{"compound": "the reaction 3 ZrI4(g) + 2 SiCl4(g) + 6 H2(g) → ZrSi2(s) + 2 ZrCl4(g) + 12 HI(g)", "method": "optB88-vdW//rev-vdW-DF2", "remark": "this method missed its lab check, putting depositions too far uphill", "ZPE-uncorrected reaction energy (electronic energies only) [eV]": 8.83, "Gibbs reaction energy at 200 °C, all gases at 1 bar each [eV]": 6.17, "Gibbs reaction energy at 300 °C, all gases at 1 bar each [eV]": 5.69, "Gibbs reaction energy at 400 °C, all gases at 1 bar each [eV]": 5.21}
{"compound": "reaction Cu(hfac)(cod)(g) + AlH3(N(CH3)3)(g) → Cu(s) + AlH2(hfac)(g) + cod(g) + N(CH3)3(g) + 1/2 H2(g)", "system": "cod: 1,5-cyclooctadiene, hfac: hexafluoroacetylacetonate", "method": "rev-vdW-DF2", "remark": "this method missed its lab check, putting depositions too far uphill", "ZPE-uncorrected reaction energy (electronic energies only) [eV]": -0.96, "Gibbs reaction energy at 200 °C, all gases at 1 bar each [eV]": -2.12, "Gibbs reaction energy at 300 °C, all gases at 1 bar each [eV]": -2.35, "Gibbs reaction energy at 400 °C, all gases at 1 bar each [eV]": -2.57}
{"compound": "reaction Ir(acac)3(g) + 3 chd(g) → Ir(s) + 7/2 C6H6(g) + 6 CH3CHO(g)", "system": "acac: acetylacetonate, chd: 1,3-cyclohexadiene", "method": "RPBE//rev-vdW-DF2", "remark": "this method missed its lab check, putting depositions too far uphill", "ZPE-uncorrected reaction energy (electronic energies only) [eV]": -1.28, "Gibbs reaction energy at 200 °C, all gases at 1 bar each [eV]": -6.26, "Gibbs reaction energy at 300 °C, all gases at 1 bar each [eV]": -7.18, "Gibbs reaction energy at 400 °C, all gases at 1 bar each [eV]": -8.10}
{"compound": "overall MoSi2(s) deposition reaction from Mo(C6H6)2(g), Si2Cl6(g) and 3 H2(g), releasing 2 C6H6(g) and 6 HCl(g)", "method": "RPBE//rev-vdW-DF2", "remark": "this method missed its lab check, putting depositions too far uphill", "ZPE-uncorrected reaction energy (electronic energies only) [eV]": 0.78, "Gibbs reaction energy at 200 °C, all gases at 1 bar each [eV]": -1.39, "Gibbs reaction energy at 300 °C, all gases at 1 bar each [eV]": -1.84, "Gibbs reaction energy at 400 °C, all gases at 1 bar each [eV]": -2.28}
{"compound": "reaction Ti(N(CH3)2)4(g) + 1/2 Si2H6(g) → TiSi(s) + 4 CH3NCH2(g) + 7/2 H2(g)", "method": "RPBE//rev-vdW-DF2", "remark": "this method missed its lab check, putting depositions too far uphill", "ZPE-uncorrected reaction energy (electronic energies only) [eV]": 4.00, "Gibbs reaction energy at 200 °C, all gases at 1 bar each [eV]": -0.53, "Gibbs reaction energy at 300 °C, all gases at 1 bar each [eV]": -1.33, "Gibbs reaction energy at 400 °C, all gases at 1 bar each [eV]": -2.12}
{"compound": "reaction 134/5 CuAl(s) + [Cu(iPr-amd)]2(g) → 16/5 Cu9Al4(s) + 5/2 Al4C3(s) + 4 AlN(s) + 17/2 CH4(g)", "system": "iPr-amd: N,N'-diisopropylacetamidinate", "method": "r²SCAN+rVV10//rev-vdW-DF2", "remark": "this method missed its lab check, putting depositions too far uphill", "ZPE-uncorrected reaction energy (electronic energies only) [eV]": -18.46, "Gibbs reaction energy at 200 °C, all gases at 1 bar each [eV]": -23.69, "Gibbs reaction energy at 300 °C, all gases at 1 bar each [eV]": -24.56, "Gibbs reaction energy at 400 °C, all gases at 1 bar each [eV]": -25.44}
{"compound": "the reaction RhH(PF3)4(g) + 1/4 O2(g) → Rh(s) + 4 PF3(g) + 1/2 H2O(g)", "method": "rev-vdW-DF2", "remark": "this method missed its lab check, putting depositions too far uphill", "ZPE-uncorrected reaction energy (electronic energies only) [eV]": 0.68, "Gibbs reaction energy at 200 °C, all gases at 1 bar each [eV]": -1.92, "Gibbs reaction energy at 300 °C, all gases at 1 bar each [eV]": -2.43, "Gibbs reaction energy at 400 °C, all gases at 1 bar each [eV]": -2.92}
{"compound": "reaction Co(iPr-amd)2(g) + 9/10 (CH3)3CNH2(g) → Co(s) + 9/10 CH3C(CH2)NH2(g) + 39/10 CH3CH2CH3(g) + 6/5 CHCNH2(g) + 14/5 HCN(g)", "system": "iPr-amd: N,N'-diisopropylacetamidinate", "method": "optB88-vdW//rev-vdW-DF2", "remark": "this method missed its lab check, putting depositions too far uphill", "ZPE-uncorrected reaction energy (electronic energies only) [eV]": 5.59, "Gibbs reaction energy at 200 °C, all gases at 1 bar each [eV]": -0.65, "Gibbs reaction energy at 300 °C, all gases at 1 bar each [eV]": -1.83, "Gibbs reaction energy at 400 °C, all gases at 1 bar each [eV]": -3.00}
{"compound": "reaction Ni(Me-amd)2(g) + [Al(CH3)2Cl]2(g) → NiAl(s) + Al(Me-amd)Cl2(g) + CH3NC(CH3)NCH2(g) + 1/2 H2(g) + 4 CH3(g)", "system": "Me-amd: N,N'-dimethylacetamidinate", "method": "optB88-vdW//rev-vdW-DF2", "remark": "this method missed its lab check, putting depositions too far uphill", "ZPE-uncorrected reaction energy (electronic energies only) [eV]": 6.22, "Gibbs reaction energy at 200 °C, all gases at 1 bar each [eV]": 2.57, "Gibbs reaction energy at 300 °C, all gases at 1 bar each [eV]": 1.92, "Gibbs reaction energy at 400 °C, all gases at 1 bar each [eV]": 1.28}
{"compound": "the reaction Ru(Me-amd)2(CO)2(g) + Al(CH3)3(g) → RuAl(s) + 7/2 C2H4(g) + 4 HCN(g) + 2 CO(g) + 9/2 H2(g)", "system": "Me-amd: N,N'-dimethylacetamidinate", "method": "rev-vdW-DF2", "remark": "this method missed its lab check, putting depositions too far uphill", "ZPE-uncorrected reaction energy (electronic energies only) [eV]": 10.17, "Gibbs reaction energy at 200 °C, all gases at 1 bar each [eV]": 0.90, "Gibbs reaction energy at 300 °C, all gases at 1 bar each [eV]": -0.72, "Gibbs reaction energy at 400 °C, all gases at 1 bar each [eV]": -2.34}
{"compound": "deposition of TiSi2(s) from Ti(C6H6)2(g) and 2 SiH3Cl(g), releasing 2 C6H6(g), 2 H2(g) and 2 HCl(g)", "method": "RPBE//rev-vdW-DF2", "remark": "this method missed its lab check, putting depositions too far uphill", "ZPE-uncorrected reaction energy (electronic energies only) [eV]": -0.65, "Gibbs reaction energy at 200 °C, all gases at 1 bar each [eV]": -2.35, "Gibbs reaction energy at 300 °C, all gases at 1 bar each [eV]": -2.68, "Gibbs reaction energy at 400 °C, all gases at 1 bar each [eV]": -3.02}
{"compound": "reaction 6 W(s) + chd(g) → 6 WC(s) + 4 H2(g)", "system": "chd: 1,3-cyclohexadiene", "method": "RPBE//rev-vdW-DF2", "remark": "not checked against measurements", "ZPE-uncorrected reaction energy (electronic energies only) [eV]": -1.02, "Gibbs reaction energy at 200 °C, all gases at 1 bar each [eV]": -3.29, "Gibbs reaction energy at 300 °C, all gases at 1 bar each [eV]": -3.57, "Gibbs reaction energy at 400 °C, all gases at 1 bar each [eV]": -3.85}
{"compound": "the reaction 1/2 [ScCl3]2(g) + 5/6 Si3H8(g) → ScSi(s) + 3/2 SiCl2(g) + 10/3 H2(g)", "method": "rev-vdW-DF2", "remark": "this method missed its lab check, putting depositions too far uphill", "ZPE-uncorrected reaction energy (electronic energies only) [eV]": 2.95, "Gibbs reaction energy at 200 °C, all gases at 1 bar each [eV]": 0.89, "Gibbs reaction energy at 300 °C, all gases at 1 bar each [eV]": 0.51, "Gibbs reaction energy at 400 °C, all gases at 1 bar each [eV]": 0.13}
{"compound": "reaction Ti(CH3)2Cp2(g) + 17 AlH(CH3)2(g) → Al3Ti(s) + 2 AlCp(g) + 12 Al(CH3)3(g) + 17/2 H2(g)", "method": "r²SCAN+rVV10//rev-vdW-DF2", "remark": "this method missed its lab check, putting depositions too far uphill", "ZPE-uncorrected reaction energy (electronic energies only) [eV]": -6.14, "Gibbs reaction energy at 200 °C, all gases at 1 bar each [eV]": -7.23, "Gibbs reaction energy at 300 °C, all gases at 1 bar each [eV]": -7.51, "Gibbs reaction energy at 400 °C, all gases at 1 bar each [eV]": -7.78}
{"compound": "reaction Ni(tmeda)Cl2(g) + 1/2 CH3OH(g) → Ni(s) + tmeda(g) + 1/2 CO(g) + 2 HCl(g)", "system": "tmeda: tetramethylethylenediamine", "method": "RPBE//rev-vdW-DF2", "remark": "this method missed its lab check, putting depositions too far uphill", "ZPE-uncorrected reaction energy (electronic energies only) [eV]": 1.04, "Gibbs reaction energy at 200 °C, all gases at 1 bar each [eV]": -0.77, "Gibbs reaction energy at 300 °C, all gases at 1 bar each [eV]": -1.08, "Gibbs reaction energy at 400 °C, all gases at 1 bar each [eV]": -1.39}
{"compound": "reaction Ru(dmpd)2(g) + CH3OH(g) → Ru(s) + 2 Hdmpd(g) + HCHO(g)", "system": "Hdmpd: 2,4-dimethyl-1,3-pentadiene, dmpd: 2,4-dimethylpentadienyl", "method": "rev-vdW-DF2", "remark": "this method missed its lab check, putting depositions too far uphill", "ZPE-uncorrected reaction energy (electronic energies only) [eV]": -0.06, "Gibbs reaction energy at 200 °C, all gases at 1 bar each [eV]": -1.33, "Gibbs reaction energy at 300 °C, all gases at 1 bar each [eV]": -1.57, "Gibbs reaction energy at 400 °C, all gases at 1 bar each [eV]": -1.81}
{"compound": "reaction 6/13 ZrAl3(s) + Al(CH3)2Cl(g) → 0.5128 Al4C3(s) + 1/3 AlCl3(s) + 6/13 ZrC(s) + 3 H2(g)", "method": "optB88-vdW//rev-vdW-DF2", "remark": "this method missed its lab check, putting depositions too far uphill", "ZPE-uncorrected reaction energy (electronic energies only) [eV]": -0.44, "Gibbs reaction energy at 200 °C, all gases at 1 bar each [eV]": -1.51, "Gibbs reaction energy at 300 °C, all gases at 1 bar each [eV]": -1.63, "Gibbs reaction energy at 400 °C, all gases at 1 bar each [eV]": -1.75}
{"compound": "reaction 2 Mo2N(s) + N2H4(g) → 4 MoN(s) + 2 H2(g)", "method": "r²SCAN+rVV10//rev-vdW-DF2", "remark": "not checked against measurements", "ZPE-uncorrected reaction energy (electronic energies only) [eV]": -2.53, "Gibbs reaction energy at 200 °C, all gases at 1 bar each [eV]": -3.21, "Gibbs reaction energy at 300 °C, all gases at 1 bar each [eV]": -3.26, "Gibbs reaction energy at 400 °C, all gases at 1 bar each [eV]": -3.31}
{"compound": "reaction 7/2 [Al(N(CH3)2)3]2(g) + [NiCl2]2(g) → Ni2Al3(s) + 4 Al(N(CH3)2)2Cl(g) + 13 CH3NCH2(g) + 13/2 H2(g)", "method": "rev-vdW-DF2", "remark": "this method missed its lab check, putting depositions too far uphill", "ZPE-uncorrected reaction energy (electronic energies only) [eV]": 16.04, "Gibbs reaction energy at 200 °C, all gases at 1 bar each [eV]": -0.81, "Gibbs reaction energy at 300 °C, all gases at 1 bar each [eV]": -3.80, "Gibbs reaction energy at 400 °C, all gases at 1 bar each [eV]": -6.80}
{"compound": "reaction of 5 Ti(CH3CH(CH3)O)4 with 6 Si2Cl6, both gaseous, to give solid Ti5Si3 plus 9 SiCl4, 20 CH3C(CH3)O and 10 H2 in the gas phase", "method": "rev-vdW-DF2", "remark": "this method missed its lab check, putting depositions too far uphill", "ZPE-uncorrected reaction energy (electronic energies only) [eV]": 29.40, "Gibbs reaction energy at 200 °C, all gases at 1 bar each [eV]": 5.51, "Gibbs reaction energy at 300 °C, all gases at 1 bar each [eV]": 1.31, "Gibbs reaction energy at 400 °C, all gases at 1 bar each [eV]": -2.87}
{"compound": "reaction Ni(iPr-amd)2(g) + 4 AlH3(N(CH3)3)(g) → NiAl3(s) + AlH2(iPr-amd)(g) + 4 N(CH3)3(g) + 2 CH3CHCH2(g) + CH3CN(g) + 9/2 H2(g) + NH3(g)", "system": "iPr-amd: N,N'-diisopropylacetamidinate", "method": "optB88-vdW//rev-vdW-DF2", "remark": "this method missed its lab check, putting depositions too far uphill", "ZPE-uncorrected reaction energy (electronic energies only) [eV]": -0.66, "Gibbs reaction energy at 200 °C, all gases at 1 bar each [eV]": -6.91, "Gibbs reaction energy at 300 °C, all gases at 1 bar each [eV]": -8.11, "Gibbs reaction energy at 400 °C, all gases at 1 bar each [eV]": -9.31}